DFT results

SmSeO3Cl (Pnma), (010) surface, 3.6 Å film | DFT (PBEsol) | largest spin moment on one atom 4.952 μB
CrCsTe₂ (R3̄m, no. 166), (112̄0) surface, slab thickness = 8.3 Å | r²SCAN+rVV10 | largest spin moment on one atom 3.490 μB